The (211) face of Ba₂TiNbO₆ in Fm3̄m, No. 225 was studied in r²SCAN, where its work function equals 2.75 eV.

Within r²SCAN, the (011) face of Nd₃MoCr₂B₁₂ in C2/m, No. 12 is found to have a work function of 3.61 eV.

The (112̄0) face of Fe₄CoAlSi₄ in R3m, No. 160 was studied in GGA-PBEsol, where its work function equals 4.99 eV.

Within GGA-PBEsol, the (101̄2) face of NiAs-type scandium monotelluride is found to have a work function of 3.32 eV.

Within r²SCAN, the (101) face of Ti₂Ni₂Sn in P4₂/mnm, No. 136 (treated as non-magnetic) is found to have a work function of 3.95 eV.

Within r2SCAN+rVV10, the (041) surface of TaTe5 in Cmcm is found to have a work function of 4.39 eV.

Within r²SCAN, the (010) face of Ta₆O in Fddd, No. 70 is found to have a work function of 3.59 eV.

Within r²SCAN, the (100) face of L10 CoNi in P4/mmm, No. 123 is found to have a work function of 4.52 eV.